First-principles data

Rh2BaSb(10-10) in R-3m, 5.2 Å thick film by HSE06 (remark: doubtful: it includes the strain energy of another functional's geometry) → specific surface energy 0.87 J/m2
IrBaGeO6(11-20) in P312, 7.7 Å thick film by PBEsol (remark: not the ground state) → specific surface energy 0.67 J/m2
Zn6Mg6Ca(10-11) in P6/mmm, 12.6 Å thick film by optB88-vdW (remark: doubtful: it includes the strain energy of another functional's geometry) → specific surface energy 1.10 J/m2
SnTe2(0001) in P-3m1, 11.3 Å thick film by PET-OMat-S (machine-learned potential) → specific surface energy 0.10 J/m2
HfS2(001) in Fd-3m, 12.8 Å thick film by r2SCAN → specific surface energy 0.60 J/m2
SrAsH(110) in P21/m, 12.6 Å thick film by PET-OMat-S (machine-learned potential) → specific surface energy 0.28 J/m2
CsHSe(110) in P21/m, 10.8 Å thick film by r2SCAN → specific surface energy 0.09 J/m2
NbNi8 in I4/mmm, (100) surface, 3.7 Å film by MACE-MPA-0 (machine-learned potential) → specific surface energy 2.21 J/m2
NiRu3Mo2(11-20) in P3m1, 6.8 Å thick film by HSE06 (remark: doubtful: it includes the strain energy of another functional's geometry) → specific surface energy 2.88 J/m2
PtPd2Au in C2/m, (11-20) surface, 6.9 Å film by EAM (force field) → specific surface energy 1.79 J/m2
BaEr2NiO5 in Immm, (100) surface, 5.5 Å film by PBEsol (remark: doubtful) → specific surface energy 1.35 J/m2
Li2MnTeO6 in C2, (100) surface, 9.5 Å film by r2SCAN → specific surface energy 1.31 J/m2
HfBeSi(11-20) in P63/mmc, 7.4 Å thick film by r2SCAN → specific surface energy 2.42 J/m2
ZnNiRuSc(110) in F-43m, 8.6 Å thick film by HISS (remark: doubtful: it includes the strain energy of another functional's geometry) → specific surface energy 1.83 J/m2
MnCoAlB2 in Amm2, (010) surface, 10.1 Å film by r2SCAN → specific surface energy 3.14 J/m2
Mo6Ta5Zr(001) in Immm, 20.4 Å thick film by HSE06 (remark: doubtful: it includes the strain energy of another functional's geometry) → specific surface energy 2.93 J/m2